Within DD-RSH-CAM, a P-on-Ga substitution (PGa) in CuAu-I Ga0.5Al0.5As (an ordered alloy) is found to have a zero phonon line (hole capture at charge 0) of 1.14 eV, a relaxation energy (hole capture at charge 0) of 1.07 eV, a mean phonon energy (hole capture at charge 0) of 8 meV, a lower bound on the Huang Rhys factor (hole capture at charge 0) of 139.2 and a classical barrier to nonradiative capture (hole capture at charge 0) of 0.00 eV.
Within r2SCAN with HSE06 band edges + a polaron self-interaction correction, an Ag-on-Zn substitution (AgZn) in wurtzite zinc monoxide (space group No. 186) (remark: this method missed its lab check on levels) is found to have a zero phonon line (electron capture at charge 0) of 1.11 eV, a relaxation energy (electron capture at charge 0) of 0.62 eV, a mean phonon energy (electron capture at charge 0) of 56 meV, a lower bound on the Huang Rhys factor (electron capture at charge 0) of 11.1 and a classical barrier to nonradiative capture (electron capture at charge 0) of 0.10 eV.
Within r2SCAN with HSE06 band edges, As on O's site in HfO2 (space group Pca21) (on the 4a site with 3 Hf + 1 O neighbours at a mean 2.21 Å) (remark: a charge may not be stable; this method missed its lab check on levels) is found to have a zero phonon line (hole capture at charge -1) of 3.29 eV, a relaxation energy (hole capture at charge -1) of 1.04 eV, a mean phonon energy (hole capture at charge -1) of 50 meV, a classical barrier to nonradiative capture (hole capture at charge -1) of 1.22 eV and an emission width at 300 K (hole capture at charge -1) of 0.62 eV.
Cr in an interstitial position (Cr_i) in ordered In0.75Al0.25As (space group No. 215) (an ordered alloy) was studied in DD-RSH-CAM (remark: a lower state may be missing; a charge may not be stable; this method missed its lab check on levels), where its zero phonon line (electron capture at charge +2) equals 0.92 eV, its relaxation energy (electron capture at charge +2) equals 0.15 eV, its mean phonon energy (electron capture at charge +2) equals 25 meV, its lower bound on the Huang Rhys factor (electron capture at charge +2) equals 6.2, its classical barrier to nonradiative capture (electron capture at charge +2) equals 0.97 eV and its emission peak if radiative (electron capture at charge +2) equals 0.77 eV.
A Sr-on-W substitution (SrW) in tungstenite (tungsten(IV) sulfide) (space group No. 194) was studied in DD-RSH-CAM (remark: not converged with the cell's size; a lower state may be missing), where its zero phonon line (hole capture at charge -2) equals 0.86 eV, its relaxation energy (hole capture at charge -2) equals 0.06 eV, its emission peak if radiative (hole capture at charge -2) equals 0.79 eV and its emission width at 300 K (hole capture at charge -2) equals 0.14 eV.
Na on B's site in cubic BAs (space group F-43m) was studied in DD-RSH-CAM (remark: not converged with the cell's size), where its zero phonon line (hole capture at charge -1) equals 1.06 eV, its relaxation energy (hole capture at charge -1) equals 0.31 eV, its mean phonon energy (hole capture at charge -1) equals 42 meV, its classical barrier to nonradiative capture (hole capture at charge -1) equals 0.46 eV, its emission peak if radiative (hole capture at charge -1) equals 0.75 eV and its emission width at 300 K (hole capture at charge -1) equals 0.33 eV.
Within r2SCAN with HSE06 band edges, an As-on-Ti substitution (AsTi) in rhombohedral barium metatitanate (remark: this method missed its lab check on levels) is found to have a zero phonon line (hole capture at charge -1) of 2.26 eV, a relaxation energy (hole capture at charge -1) of 0.88 eV, a mean phonon energy (hole capture at charge -1) of 75 meV, a lower bound on the Huang Rhys factor (hole capture at charge -1) of 11.7, a classical barrier to nonradiative capture (hole capture at charge -1) of 0.54 eV and an emission width at 300 K (hole capture at charge -1) of 0.64 eV.
Ti in an interstitial position (Ti_i) in 2H-tungsten(IV) selenide was studied in HSE06 (remark: a lower state may be missing; a less sure level; this method missed its lab check on levels), where its zero phonon line (hole capture at charge +1) equals 1.09 eV, its relaxation energy (hole capture at charge +1) equals 0.05 eV, its emission peak if radiative (hole capture at charge +1) equals 1.04 eV and its emission width at 300 K (hole capture at charge +1) equals 0.12 eV.
Fe on Al's site in MgAl2O4 spinel (space group Fd-3m) was studied in r2SCAN with HSE06 band edges (remark: this method missed its lab check on levels), where its zero phonon line (hole capture at charge -1) equals 4.62 eV, its relaxation energy (hole capture at charge -1) equals 1.10 eV, its mean phonon energy (hole capture at charge -1) equals 76 meV, its lower bound on the Huang Rhys factor (hole capture at charge -1) equals 14.5, its classical barrier to nonradiative capture (hole capture at charge -1) equals 2.81 eV and its emission width at 300 K (hole capture at charge -1) equals 0.72 eV.
W in an interstitial position (W_i) in cubic gallium monophosphide was studied in DD-RSH-CAM (remark: a lower state may be missing; this method missed its lab check on levels), where its zero phonon line (electron capture at charge +1) equals 1.17 eV, its relaxation energy (electron capture at charge +1) equals 0.17 eV, its mean phonon energy (electron capture at charge +1) equals 28 meV, its lower bound on the Huang Rhys factor (electron capture at charge +1) equals 6.0, its classical barrier to nonradiative capture (electron capture at charge +1) equals 1.46 eV and its emission peak if radiative (electron capture at charge +1) equals 1.00 eV.
Within DD-RSH-CAM, a W-on-Y substitution (WY) in YAG (yttrium aluminium garnet) (space group No. 230) is found to have a zero phonon line (electron capture at charge +2) of 4.22 eV, a relaxation energy (electron capture at charge +2) of 1.41 eV, a mean phonon energy (electron capture at charge +2) of 74 meV, a lower bound on the Huang Rhys factor (electron capture at charge +2) of 19.2, a classical barrier to nonradiative capture (electron capture at charge +2) of 1.39 eV and an emission peak if radiative (electron capture at charge +2) of 2.81 eV.
C in an interstitial position (C_i) in h-boron nitride (space group No. 194) was studied in r2SCAN+rVV10 with HSE06 band edges (remark: a lower state may be missing), where its zero phonon line (electron capture at charge 0) equals 3.33 eV, its relaxation energy (electron capture at charge 0) equals 0.50 eV, its mean phonon energy (electron capture at charge 0) equals 126 meV, its lower bound on the Huang Rhys factor (electron capture at charge 0) equals 4.0, its classical barrier to nonradiative capture (electron capture at charge 0) equals 3.97 eV and its emission width at 300 K (electron capture at charge 0) equals 0.60 eV.
Y on Si's site in diamond cubic Si (space group Fd-3m) was studied in HSE06 (remark: not converged with the cell's size; a charge may not be stable; not checked against measurements), where its zero phonon line (electron capture at charge 0) equals 0.59 eV, its relaxation energy (electron capture at charge 0) equals 0.25 eV, its mean phonon energy (electron capture at charge 0) equals 25 meV, its lower bound on the Huang Rhys factor (electron capture at charge 0) equals 10.0, its classical barrier to nonradiative capture (electron capture at charge 0) equals 0.12 eV and its emission peak if radiative (electron capture at charge 0) equals 0.35 eV.
Within r2SCAN with HSE06 band edges, B on W's site in WO3 (space group P21/c) is found to have a zero phonon line (electron capture at charge -2) of 1.71 eV, a relaxation energy (electron capture at charge -2) of 1.11 eV, a mean phonon energy (electron capture at charge -2) of 82 meV, a lower bound on the Huang Rhys factor (electron capture at charge -2) of 13.6 and a classical barrier to nonradiative capture (electron capture at charge -2) of 0.08 eV.
A Co-on-Al substitution (CoAl) in Al3YN4 (space group No. 8) (an ordered alloy, on the 2a site with 4 N neighbours at a mean 1.96 Å) was studied in r2SCAN with HSE06 band edges (remark: this method missed its lab check on levels), where its zero phonon line (electron capture at charge 0) equals 1.92 eV, its relaxation energy (electron capture at charge 0) equals 0.57 eV, its mean phonon energy (electron capture at charge 0) equals 74 meV, its lower bound on the Huang Rhys factor (electron capture at charge 0) equals 7.7, its classical barrier to nonradiative capture (electron capture at charge 0) equals 0.80 eV and its emission width at 300 K (electron capture at charge 0) equals 0.51 eV.
A F-on-S substitution (FS) in 3R-moly disulfide (space group No. 160) (on the 3a site with 3 Mo neighbours at a mean 2.40 Å) was studied in HSE06 (remark: this method missed its lab check on levels), where its zero phonon line (electron capture at charge +1) equals 0.84 eV, its relaxation energy (electron capture at charge +1) equals 0.29 eV, its mean phonon energy (electron capture at charge +1) equals 18 meV, its lower bound on the Huang Rhys factor (electron capture at charge +1) equals 16.7, its classical barrier to nonradiative capture (electron capture at charge +1) equals 0.25 eV and its emission peak if radiative (electron capture at charge +1) equals 0.54 eV.